DFT results

According to r2SCAN meta-GGA, the (321) RhZr<sub>3</sub> surface in I-42m has a surface energy of 1.76 J/m².

At the Meep, on r2SCAN with the gap of HSE06 level, CaO<sub>4</sub>Sc<sub>2</sub> in Pnma shows a wire-grid extinction ratio at 193 nm of 7.1 dB and a wire-grid transmittance at 193 nm of 45 %.

According to r2SCAN meta-GGA, CsCl-type AgY has a product of λ and the phonons' mean square energy in r2SCAN, with any correction for spin-orbit coupling of 46 meV² and a logarithmic mean energy of the phonons that couple in r2SCAN, with any correction for spin-orbit coupling of 9.2 meV.

At the r2SCAN meta-GGA level, G-phase Mn<sub>6</sub>Ni<sub>16</sub>Si<sub>7</sub> shows a formation energy of -0.52 eV per atom.